Calculated properties

| compound | symmetry | system | theory | remark | result |
|---|---|---|---|---|---|
| AlEt3 adsorbed on bare Ni(111) | - | coverage 1.20 per nm², intact | rev-vdW-DF2 | at best metastable, as a reacted form is lower in r2SCAN+rVV10 | length of the shortest adsorbate-to-surface Al-Ni bond 2.35 Å |
| theta-CuAl2 | I4/mcm | Mo on Cu's site | PBEsol | not checked against measurements | lowest eigenvalue of the elastic dipole tensor (positive for lattice expansion) 5.5 eV; middle principal value of the elastic dipole tensor Pij (positive = expands the crystal) 6.3 eV; elastic dipole tensor, max. principal value (> 0 for expansion) 6.3 eV |
| gaseous SiH2(OSiH3) | - | name: dihydrido(siloxo)silicon | binary-encounter-Bethe (BEB) theory on Hartree-Fock orbitals with an ωB97M-V threshold | not checked against measurements | total ionisation cross section σ_ion for 70 eV electrons 9.11 Å²; total ionisation cross section σ_ion for 100 eV electrons 8.71 Å²; total ionisation cross section σ_ion for 200 eV electrons 6.73 Å²; total ionisation cross section σ_ion for 500 eV electrons 3.87 Å²; total ionisation cross section σ_ion for 1000 eV electrons 2.32 Å² |
| the gas-phase dissociation ZnMe(iPr) → ZnMe + iPr | - | - | CCSD(T)//ωB97X-D3(BJ) | not checked against measurements | ΔE_diss(0 K) 2.84 eV |
| cubic Al | Fm-3m, No. 225 | fully relaxed (001)[100] shear deformation | PBEsol | not checked against measurements; in r2SCAN an instability sets in before the peak | critical engineering shear strain at the stress peak 17.5 % |
| ferroelectric Pca2_1 Hf0.5Zr0.5O2(001) film sandwiched between W(110) electrodes under short-circuit conditions | - | 8 cation planes thick, ordered alloy, bcc W strained to fit the film, abrupt single-domain model, polarization counted from cubic fluorite, with Ti in place of all the outermost cations at its top interface, polarized toward the top interface | TASK on r²SCAN+rVV10 geometries | not checked against measurements | E⊥ in the film (normal to the film plane, negative if opposing P) 2.2 MV/cm |
| amorphous In-Zn oxide (In:Zn = 1:3) | - | Zn atom (bonded to 5 O; 3.78 Å from the defect) at interstitial H (charge -1; as a hydroxyl; nearest metals Zn at 2.2 Å, Zn at 2.3 Å, Zn at 2.4 Å, Zn at 2.6 Å and In at 2.8 Å) | r²SCAN | such values missed their lab check; a learned potential made the glass; it may ionize in a larger cell; metals trap two of the electrons, and in HSE06 such forms are almost never as stable as charge +1 | zinc-67 quadrupolar coupling C_Q 24.9 MHz; η (EFG) 0.56 |
| cubic Y2O3 | Ia-3 | Sn on Y's site, on the 8a site with 6 O neighbours at a mean 2.28 Å | r²SCAN with HSE06 band edges | this method missed its lab check on levels | ZPL energy for hole capture by the -1 charge state 3.62 eV; lattice relaxation energy for hole capture by the -1 charge state 1.27 eV; mean energy of the phonons coupled to hole capture by a centre of charge -1 48 meV; lower limit of the Huang-Rhys parameter for hole capture at q = -1 26.5; classical hole capture barrier from the configuration coordinate diagram (initial charge -1) 1.08 eV; photoluminescence linewidth at 300 K for recombination of a valence-band hole with the defect in charge state -1 0.68 eV |
| Si-doped, O-deficient polar orthorhombic Pca2_1 Hf0.5Zr0.5O2 with Si on 3.12% of cation sites and uncompensated vacancies on 1.56% of O sites | - | zero stress, single Zr16Hf15SiO63 SQS, homogeneous polarization switching via the tetragonal phase | r²SCAN | the same calculation in r2SCAN+rVV10 missed its lab check; real films switch at far lower fields | intrinsic coercive field from the maximum slope of the switching path, forward 9.4 MV/cm; intrinsic Ec from the steepest slope of the path (backward) 7.6 MV/cm |
| amorphous In-Ga-Zn-O (In:Ga:Zn = 3:2:1) | - | Ga atom (bonded to 4 O at 1.80 to 1.91 Å), defect-free, melt-quenched sample 2 | r²SCAN with semicore states | such values missed their lab check; a learned potential made the glass | C_Q (e²qQ/h) of ⁷¹Ga -23.1 MHz |
| CHCHCH* fragmentation step giving C2H2* + CH* on a CoAl(110) slab with an Al/Co mixed termination | - | - | optB88-vdW//rev-vdW-DF2 | not checked against measurements | energy of reaction with all species adsorbed separately -0.74 eV |
| isolated Mo adatom on Ru(0001) with 25% Zn in the top layer | - | - | PBEsol | the added element's arrangement is assumed | d_min(adatom–Ru) at the lowest-energy adsorption site 2.33 Å; height above the topmost atom of the clean surface at the most stable adsorption site 1.41 Å; Bader charge at the most stable site 0.45 e; Hirshfeld spin moment (absolute value) of the adsorbed atom at its global-minimum adsorption site 0.00 μB |
| Cl⁻ + Ag(PH3)⁺ ion-pair channel of gas-phase AgCl(PH3) under electron impact | - | - | PBE0-D3(BJ)//ωB97X-D3(BJ) | not checked against measurements | thermodynamic threshold (T = 0 K) 6.59 eV |
| gas-phase reaction VH4 + NH3 → VH3(NH2) + H2 | - | - | PBE0-D3(BJ) | - | absolute value of the TS imaginary frequency 1284 cm-1; N···H separation in the TS structure for the bond undergoing scission 1.294 Å; V···H separation in the TS structure for the bond undergoing scission 1.711 Å; R(H-H) at the transition state, bond formation 1.115 Å; length of the incipient V-N bond at the first-order saddle point 1.958 Å |
| GB diffusion of Se in the Σ5 (310)[001] symmetric tilt GB of fcc Ag | - | - | RPBE | the same calculation in r2SCAN missed its lab check | total activation energy for diffusion along [1-30] 0.75 eV |
| amorphous InGaZnO4 of low density (4.75 g/cm³) | - | metal with a share of the trapped electrons at an O vacancy holding one H (charge -1; with two electrons trapped on metals) | HSE06 on r²SCAN geometries | such values missed their lab check, which had only other elements; a learned potential made the glass; some sites may ionize in a larger cell; some sites aren't minima in HSE06; some sites include a lasting rearrangement of the glass; most sites are probably less stable than at charge +1 | 26-site mean of the magnitude of C_Q = eQV_zz/h for In-115 where the atom in question is In 302 MHz; smallest absolute ¹¹⁵In quadrupole coupling constant C_Q among 26 sites where the atom is In 119 MHz; upper end of the range of ¹¹⁵In C_Q magnitudes at 26 indium sites 464 MHz; 1σ variation over 26 In sites in the unsigned ¹¹⁵In NMR quadrupolar coupling C_Q 98 MHz; ¹¹⁵In C_Q magnitude (mean of the 5 sites with 2 O neighbors) 375 MHz; ¹¹⁵In C_Q magnitude (mean of the 9 sites with 3 O neighbors) 341 MHz |
| tetragonal (P42/nmc) HfO2 with Gd on 12.5% of the cation sites and Ta on 12.5% of the cation sites | - | stress-free, one quasi-random Hf24Gd4Ta4O64 cell | LDA | the same calculation in r2SCAN+rVV10 missed its lab check | energy difference from the polar Pca2_1 phase, E − E(Pca2_1) 5.5 meV per formula unit |
| zinc-blende BN | - | Cl_{N} center, 1E20 defects/cc, defect charge +2, free-carrier scattering off | HSE06 (partly with r²SCAN force constants) + T-matrix and Boltzmann transport | the same calculation in r2SCAN missed its lab check on dopants that give free carriers; the defect's scattering is probably a little low; from a small supercell, whose images affect the defect strongly | mean phonon relaxation rate due to defect scattering at 3 THz 0.10 ns⁻¹; mean phonon relaxation rate due to defect scattering at 4 THz 0.35 ns⁻¹; mean phonon relaxation rate due to defect scattering at 6 THz 2.3 ns⁻¹; mean phonon relaxation rate due to defect scattering at 8 THz 12 ns⁻¹; mean phonon relaxation rate due to defect scattering at 12 THz 220 ns⁻¹; mean phonon relaxation rate due to defect scattering at 16 THz 110 ns⁻¹ |
| t-HfO2 | - | Fe_{i} center | r²SCAN | - | minimum Fe–O interatomic distance in charge state +6 1.77 Å; minimum Fe–O interatomic distance in charge state +4 1.79 Å; minimum Fe–O interatomic distance in charge state +3 1.87 Å; minimum Fe–O interatomic distance in charge state +2 1.96 Å; minimum Fe–O interatomic distance in charge state 0 2.09 Å |
| amorphous In-Ga-Zn oxide (In:Ga:Zn = 3:1:2) | - | In atom (neighbours O at 2.03, 2.14, 2.15, 2.15 and 2.35 Å; nearest metal Zn at 3.01 Å; 2.36 Å from the defect) at an O vacancy (charge +2; the missing O was bonded to 3 In and 1 Zn; nearest metals In at 2.4 Å, In at 2.4 Å, In at 2.4 Å, Zn at 2.9 Å and In at 3.2 Å) | LAK ΔSCF on r²SCAN geometries | not checked against measurements; a learned potential made the glass; without the cell's charged background, about 0.2 eV higher per unit of positive charge | In 3d core-level binding energy shift relative to the In average in the defect-free film 0.44 eV |
| gaseous CFBrI | - | name: bromofluoroiodomethyl radical | binary-encounter-Bethe (BEB) theory on Hartree-Fock orbitals with an ωB97M-V threshold | not checked against measurements | total ionisation cross section σ_ion for 70 eV electrons 11.0 Å²; total ionisation cross section σ_ion for 100 eV electrons 10.5 Å²; total ionisation cross section σ_ion for 200 eV electrons 8.17 Å²; total ionisation cross section σ_ion for 500 eV electrons 4.74 Å²; total ionisation cross section σ_ion for 1000 eV electrons 2.86 Å² |
| cubic Ir | Fm-3m, No. 225 | manganese on an iridium site at a coherent twin boundary (CTB) on (111) | RPBE on r²SCAN geometries | not checked against measurements | E_seg at the site nearest the fault plane, negative for binding -0.087 eV |
| bare CoO(100) | - | reaction Co* + SiCl4(g) → [1 Si in Co's place, with 2 Cl adsorbed]* + CoCl2(g) at a top Co atom (originally bonded to 5 O), 1.42 nm² cell | r²SCAN+rVV10 | not checked against measurements | ΔE_conv -1.31 eV |
| V_O in amorphous In-Ga-Zn-O (In:Ga:Zn = 2:3:1 at. ratio) | - | model 4 (174 atoms/cell) | DD-PBE0 + transition-state theory with r²SCAN prefactors | a learned potential made the glass; not checked against measurements; corrected for the glass's own relaxation | log10 defect diffusivity (cm²/s), 100 °C, EF at conduction band minimum, trapping at q = 0 -26.0; log10 defect diffusivity (cm²/s), 200 °C, EF at conduction band minimum, trapping at q = 0 -20.5; log10 defect diffusivity (cm²/s), 300 °C, EF at conduction band minimum, trapping at q = 0 -16.9; log10 defect diffusivity (cm²/s), 400 °C, EF at conduction band minimum, trapping at q = 0 -14.3 |
| amorphous In-Ga-Zn-O (In:Ga:Zn = 1:3:6) | - | Zn atom (bonded to 4 O; 3.87 Å from the defect) at an O vacancy (charge +2; the missing O was bonded to 1 Ga and 3 Zn; nearest metals Zn at 2.0 Å, Zn at 2.5 Å, Zn at 2.7 Å, Ga at 2.8 Å and Ga at 3.1 Å) | r²SCAN | such values missed their lab check; a learned potential made the glass; includes a lasting rearrangement of the glass | zinc-67 quadrupolar coupling C_Q -24.3 MHz; η (EFG) 0.85 |
| wurtzite GaN with In on 16.7% of the cation sites | - | (0001) film at +2% biaxial strain, one quasi-random Ga40In8N48 cell | r²SCAN | not checked against measurements | stiffened longitudinal acoustic velocity along c 7.35 km s⁻¹ |
| gaseous [FeCl3]2 | - | - | r²SCAN-D4//PBE0-D3(BJ) | a ground state's spin is unsure | energy of the undecet relative to the singlet 9.7 kJ/mol |
| amorphous SiO_x (x = 1.75) in a supercell of composition Si40O70 | - | reaction Si-O + HF → Si-F + H-O of one molecule with one Si-O bond, attack at the Si of one SiO4 unit, 1.62 Å bond taken as typical, leaving O shared by 2 Si with a bridging angle of 125° | PBE0-D3(BJ) on r²SCAN+rVV10 geometries | barely checked against measurements; the glass is a bond-switching model; probably about 0.2 eV too low, to judge by coupled cluster on molecules; the attacked bond doesn't fully break | reaction barrier measured from the free molecule and the empty glass 0.99 eV; barrier to reaction from the molecule's energetically most favourable state beside the bond 1.38 eV |
| gaseous Zn(OH)(hfac) | - | name: (hexafluoroacetylacetonato)(hydroxo)zinc | ωB97M-V//ωB97X-D3(BJ) | not checked against measurements | vertical IE 10.32 eV; ionization energy (adiabatic) 9.84 eV; EA_v 1.49 eV; EA_ad 2.03 eV; anion vertical detachment energy 2.47 eV |
| clean (110) surface of tungsten | - | reaction HfCp(OMe)3 → C8H13HfO3* + H* (by C-H scission; HfCp(OMe)3 = (cyclopentadienyl)trimethoxohafnium) at a full inhibitor layer of acetylacetone (enol) (bound by Hacac → C5H7O2* + ½ H2; 2.7 per nm²), 1.48 nm² surface unit cell, gas-phase pressure of 10 Pa | transition-state theory on r²SCAN+rVV10 | not checked against measurements; assumes that the H is carried off; with estimated vibrations | common logarithm of the net per-site reaction rate in s⁻¹ at 150 °C, competition from other reactions ignored -13.7; common logarithm of the net per-site reaction rate in s⁻¹ at 250 °C, competition from other reactions ignored -12.5; common logarithm of the net per-site reaction rate in s⁻¹ at 350 °C, competition from other reactions ignored -11.7 |
| gas-phase ion-pair formation e⁻ + YEtCl2 → YEtCl⁺ (rearranged) + Cl⁻ + e⁻ | - | - | PBE0-D3(BJ)//ωB97X-D3(BJ) | not checked against measurements | thermodynamic threshold (T = 0 K) 7.64 eV |
| amorphous In-Ga-Zn-O (In:Ga:Zn = 2:1:1) | - | O atom (bonded to 2 In, 1 Ga and 1 Zn; 2.90 Å from the defect) at an O vacancy (charge 0; the missing O was bonded to 2 In and 1 Ga; nearest metals Ga at 1.6 Å, In at 1.9 Å, In at 2.6 Å, Zn at 2.7 Å and Zn at 2.9 Å) | r²SCAN | such values missed their lab check; a learned potential made the glass | ¹⁷O quadrupolar coupling constant C_Q 3.71 MHz; η (EFG) 0.74 |